First-principles data

Q: What does LAK + Boltzmann transport with a constant mean free path give for C49 TiSi2 [Cmcm] (r2SCAN structure, axes a < c < b) (remark: the same calculation in r2SCAN missed its lab check; so anisotropic that a polycrystal's value can lie far from the mean)?
A: The apparent Hall density at T = 295 K based on the magnitude of the average RH is 1.88 ×10²² cm⁻³ and the 295 K Hall mobility per nm of MFP is 1.47 cm2/V·s.

Task: estimate the HSE result for wurtzite GaN co-doped with Zn (33.3% of cation sites) and Ta (16.7% of cation sites) (stress-free, one quasi-random Ga24Zn16Ta8N48 cell) (remark: not checked against measurements).
Answer: square of the thickness-mode electromechanical coupling factor kt 4.6 %

Q: What does B3LYP-D4/C-PCM give for the intermediate in the aqueous cleavage of the Ge-O bond of Ge(OH)3-OGe(OH)3 (a cluster model of GeO2) by OH⁻ (3 further explicit waters, etchant at 1 mol/L, associative path; at this point: adduct)?
A: The length of the Ge–O bond to the leaving group is 1.908 Å.

Task: estimate the r2SCAN+rVV10 result for polar orthorhombic (Pca21) Hf0.5Zr0.5O2 with Sc on 6.25% of the cation sites and compensating vacancies on 1.56% of the O sites ((111) film at -2% biaxial strain, one quasi-random Hf15Zr15Sc2O63 cell, uniform polarization reversal through the tetragonal structure).
Answer: mean distance moved by the anions relative to the cations 0.564 Å and anion effective charge Z_eff averaged over its displacement -1.97 e